Q: What does r²SCAN+rVV10 give for a gain peak (mostly the O-H stretch of hydrogen-bonded OH bonded to two Hf) in the infrared difference spectrum (after less before, reacting groups only, field normal to the surface, 20 cm-1 line width) of the step O-H* + RuCp2 → O-Ru(C5H5)* + CpH on hydroxylated (-111)-oriented monoclinic HfO2 surface with 2.3 × 10¹⁴ terminal and 2.3 × 10¹⁴ bridging OH per cm² (1.3 nm² supercell) (remark: such values missed their lab check in r2SCAN+rVV10; the product may have lower forms)?
A: The harmonic vibrational wavenumber ν̃ is 3275 cm⁻¹.

Task: estimate the r²SCAN+rVV10 result for the band of the symmetric Si-O stretch of O bonded to C and Si (mixed with the Si-C stretch of CH2 bonded to C and Si; one mode per cell) at the reacting site after the step O-H* + Si(nPr)(OMe)3 → O-Si(nPr)(OMe)2* + MeOH on OH-terminated amorphous SiO2 (4.1 OH nm⁻²) (1.5 nm² supercell) (remark: such values missed their lab check in r2SCAN+rVV10; one small patch, and a learned potential made the glass; the product may have lower forms).
Answer: harmonic vibrational wavenumber ν̃ 803 cm⁻¹ and harmonic band position after H → D exchange 739 cm⁻¹

Task: estimate the r2SCAN result for Mg on Ga's site next to Si on Ga's site in zinc-blende GaAs (space group F-43m) (charge 0, Cs symmetry, local vibrational mode: the 6th highest of 6, mainly a stretch of As-Mg).
Answer: ω_harm 321 cm⁻¹ and ω_harm (²⁶Mg substituted for ²⁴Mg at the defect Mg) 312 cm⁻¹

Task: estimate the rev-vdW-DF2 result for the band of the scissor of NH2 bonded to two Mo (one mode per cell) at the reacting site after the step NH3 → NH2* + H* (NH3 dissociates at a bond to H) on Mo(110) bearing 0.5 ML O at threefold hollow sites in a (2×1) arrangement (1.1 nm² supercell) (remark: such values missed their lab check in r2SCAN+rVV10; the product may have lower forms).
Answer: harmonic vibrational wavenumber ν̃ 1508 cm⁻¹

Task: estimate the r²SCAN+rVV10 result for a loss peak (mostly the Si-H stretch of SiH bonded to three Si) in the infrared difference spectrum (after less before, reacting groups only, field normal to the surface, 20 cm-1 line width) of the step Ga(CH3)3(g) → Ga(CH3)2* + CH3* (at two bonded surface atoms (bare Si and bare Si)) on Si(110) surface with all other sites capped by H (1.3 nm² supercell) (remark: the product may have lower forms).
Answer: harmonic vibrational wavenumber ν̃ 2158 cm⁻¹

Task: estimate the PBEsol result for the band of the antisymmetric Si-O stretch of O bonded to two Si (one mode per cell) at the reacting site after the step O-H* + SiMe3(NMe2) → O-SiMe3* + HNMe2 on Si0.5Ge0.5(100) dimer row with OH on Si and H on Ge in every dimer, alternating side to side (1.2 nm² supercell) (remark: one random arrangement of the alloy; the product may have lower forms).
Answer: harmonic vibrational wavenumber ν̃ 1017 cm⁻¹

Q: What does PBEsol give for the band of the symmetric C-H stretch of CH2 bonded to C and Rh (mixed with the antisymmetric C-H stretch of CH3 bonded to C; symmetric C-H stretch of CH3 bonded to C; one mode per cell) at the reacting site after the step ZnEt2 → ZnEt* + Et* on bare Rh(111) surface (1.0 nm² supercell) (remark: such values missed their lab check in r2SCAN+rVV10; the product may have lower forms)?
A: The harmonic vibrational wavenumber ν̃ is 2931 cm⁻¹.

Task: estimate the r²SCAN+rVV10 result for the band of the C-C stretch of CH bonded to two C and Ru (mixed with the bend of CH bonded to two C and Ru; C-C stretch of CH2 bonded to two C; the higher in wavenumber of 2 such; one mode per cell) at the reacting site after the step O-H* + Ru(EtCp)2 → O-Ru(EtCp)* + EtCpH on hydroxylated α-Al2O3(0001), with 15.3 bridging OH per nm² (1.4 nm² cell) (remark: such values missed their lab check in r2SCAN+rVV10; the product may have lower forms).
Answer: harmonic vibrational wavenumber ν̃ 1472 cm⁻¹ and harmonic band position after H → D exchange 1439 cm⁻¹

Q: What does PBEsol give for the band of the C-C stretch of CH bonded to two C and Ru (mixed with the bend of CH bonded to two C and Ru; the higher in wavenumber of 2 such; 2 modes per cell) at the reacting site after the step RuCp2 → Ru(C5H5)* + C5H5* on Ir(111) with 0.25 ML of O in fcc hollows, (2×2) (1.0 nm² supercell) (remark: such values missed their lab check in r2SCAN+rVV10; the product may have lower forms)?
A: The intensity-weighted centroid of the harmonic frequencies is 1354 cm⁻¹.

Task: estimate the r²SCAN+rVV10 result for a gain peak (mostly the antisymmetric C-H stretch of CH2 bonded to C and O) in the infrared difference spectrum (after less before, reacting groups only, field normal to the surface, 20 cm-1 line width) of the step O-H* + Si(OEt)4 → O-Si(OEt)3* + EtOH on OH-terminated amorphous InGaZnO4 (6.9 OH nm⁻²) (1.2 nm² supercell) (remark: such values missed their lab check in r2SCAN+rVV10; one small patch, and a learned potential made the glass; the product may have lower forms).
Answer: harmonic vibrational wavenumber ν̃ 3044 cm⁻¹

Task: estimate the PBEsol at r²SCAN's lattice result for carbon substituting for arsenic paired with tellurium substituting for arsenic in CuAu-type InGaAs2 (In and Ga in alternate (001) planes (the real alloy is mostly random), charge 0, Cs symmetry, local vibrational mode: the highest of 3, mainly a stretch of Ga-C).
Answer: harmonic mode frequency ω (64-site supercell, Brillouin zone sampled at one point) 573 cm⁻¹

Task: estimate the r2SCAN result for a substitutional aluminum dopant paired with a substitutional nitrogen dopant in diamond-cubic Ge (at the measured lattice, charge -2, Cs symmetry, local vibrational mode: the 5th highest of 5, mainly a stretch of Ge-Al) (remark: the cell may be too small).
Answer: ω_harm 318 cm⁻¹

Task: estimate the r2SCAN result for a vacant fluorine site paired with hydrogen in an interstitial position in CaF2 (space group Fm-3m) (charge 0, Td symmetry, local vibrational mode: the only one, 3-fold degenerate) (remark: the H fills the vacancy).
Answer: ω_harm 956 cm⁻¹, wavenumber ν̃ in the harmonic approximation from the smaller displacement set of the XC functional comparison 959 cm⁻¹ and wavenumber ν̃ in the harmonic approximation for ²H on the defect's H site 683 cm⁻¹

Task: estimate the r2SCAN result for hydrogen in an interstitial position in zinc-blende GaP (space group F-43m) (charge +1, C3v symmetry, local vibrational mode: the 3rd highest of 4, 2-fold degenerate, in a phonon gap) (remark: its lab check passed, but had no case like this; less sure, as it changed much with one k-point).
Answer: ω_harm 311 cm⁻¹

Task: estimate the PBEsol result for the band of the antisymmetric C-H stretch of CH2 bonded to two C (one mode per cell) at the reacting site after the step Ru(chd)(CO)3 → Ru(chd)(CO)2* + CO (chd = 1,3-cyclohexadiene) on β-Si3N4(0001) with NH2 and NH coverages of 6.0 and 6.0 nm⁻² (1.5 nm² supercell) (remark: such values missed their lab check in r2SCAN+rVV10; the product may have lower forms).
Answer: harmonic vibrational wavenumber ν̃ 2944 cm⁻¹

Q: What does r²SCAN+rVV10 give for the band of the Si-O stretch of O bonded to three La and Si (mixed with the symmetric La-O stretch of O bonded to three La and Si; one mode per cell) at the reacting site after the step O-H* + SiMe3(NMe2) → O-SiMe3* + HNMe2 on hydroxylated hexagonal La2O3(0001) surface with 10.0 OH/nm² (1.2 nm² supercell) (remark: such values missed their lab check in r2SCAN+rVV10; one of several forms of this termination; the product may have lower forms)?
A: The harmonic vibrational wavenumber ν̃ is 952 cm⁻¹ and the harmonic band position after H → D exchange is 933 cm⁻¹.

Q: What does HSE06 at r²SCAN's lattice give for carbon substituting for phosphorus paired with a vacant phosphorus site in zinc-blende InP (charge +2, Cs symmetry, local vibrational mode: the 2nd highest of 3)?
A: The harmonic mode frequency ω (64-site supercell, Brillouin zone sampled at one point) is 554 cm⁻¹.

Task: estimate the PBEsol at r²SCAN's lattice result for fluorine substituting for oxygen paired with silicon substituting for yttrium in cubic Y2O3 (space group Ia-3) (charge -1, C1 symmetry, local vibrational mode: the 2nd highest of 2, mainly a stretch of O-Si) (remark: its lab check passed, but had no case like this).
Answer: ω_harm 686 cm⁻¹

Task: estimate the HSE06 result for O on Se's site next to interstitial H in 2H-WSe2 (space group P63/mmc) (2H polytype, at the measured lattice, charge +1, C3v symmetry, local vibrational mode: the 3rd highest of 4).
Answer: ω_harm 487 cm⁻¹

Q: What does PBEsol give for the band of the skeletal bend at Zr bonded to six O (mixed with the skeletal bend at Zr bonded to seven O; symmetric Hf-O stretch of O bonded to Hf and two Zr; one mode per cell) at the reacting site after the step O-H* + HfCl4 → O-HfCl3* + HCl on OH-terminated monoclinic ZrO2(001) (7.5 bridging OH nm⁻²) (1.1 nm² supercell) (remark: such values missed their lab check in r2SCAN+rVV10; the product may have lower forms)?
A: The harmonic vibrational wavenumber ν̃ is 603 cm⁻¹.

Task: estimate the PBEsol at r²SCAN's lattice result for carbon substituting for arsenic paired with hydrogen in an interstitial position in zinc-blende BAs (charge 0, C3v symmetry, local vibrational mode: the highest of 9, mainly a stretch of C-H) (remark: rough, as the stretch pulls hard on its neighbours).
Answer: harmonic mode frequency ω (64-site supercell, Brillouin zone sampled at one point) 1875 cm⁻¹

Q: What does HSE06 at r²SCAN's lattice give for Mg on Ga's site next to interstitial Be in wurtzite GaN (space group P63mc) (charge +1, Cs symmetry, local vibrational mode: the 2nd highest of 8)?
A: The ω_harm is 818 cm⁻¹.

Q: What does HSE06 at r²SCAN's lattice give for silicon substituting for zinc paired with tin substituting for zinc in wurtzite ZnO (charge +2, Cs symmetry, local vibrational mode: the 2nd highest of 6) (remark: its lab check passed, but had no case like this)?
A: The ω_harm is 865 cm⁻¹.

Task: estimate the PBEsol result for the band of the symmetric Cu-N stretch of N bonded to two C and two Cu (mixed with the motion of the slab's own bonds; one mode per cell) at the reacting site after the step SiMe3(NMe2) → SiMe3* + NMe2* on bare Cu(110) (1.1 nm² cell) (remark: such values missed their lab check in r2SCAN+rVV10; the product may have lower forms).
Answer: harmonic vibrational wavenumber ν̃ 300 cm⁻¹

Q: What does r²SCAN+rVV10 give for the band of the C-H stretch of CH bonded to two C and Ru (5 modes per cell) at the reacting site after the step RuCp2 → Ru(C5H5)* + C5H5* on bare Al(111) surface (1.1 nm² supercell) (remark: such values missed their lab check in r2SCAN+rVV10; the product may have lower forms)?
A: The intensity-weighted centroid of the harmonic frequencies is 3229 cm⁻¹, the band position with Morse anharmonic correction is 3103 cm⁻¹ and the harmonic band position after H → D exchange is 2403 cm⁻¹.

Q: What does RPBE at r²SCAN's lattice give for yttrium substituting for aluminum paired with the nitrogen self-interstitial in wurtzite AlN (space group P6_3mc) (charge +2, C1 symmetry, local vibrational mode: the only one, mainly a stretch of N-N)?
A: The ω_harm is 1695 cm⁻¹.